First-principles data

1. TiZnMg₂ (P4/mmm, tetragonal): TASK DOS within ~0.4 eV of EF 0.672 states/eV per atom
2. Er₂Ir₃Ga (R3̄m, rhombohedral): r2SCAN DOS within ~0.4 eV of EF 0.940 states/eV per atom, DOS spin polarization near EF -38.89 %, maximum atom-resolved spin moment 2.967 Bohr magnetons
3. HfZrGa₂Sn₄ (Cmmm, orthorhombic), SL with (m, n) = (1, 1): PBEsol (remark: doubtful: differences from other cells or methods may come from unequal k-meshes, smearings or other settings) DOS within ~0.4 eV of EF 0.587 states/eV per atom
4. SnPbO₂ (Pma2, orthorhombic), SL with (m, n) = (1, 1): r2SCAN+rVV10 volume 18.3 Å3/atom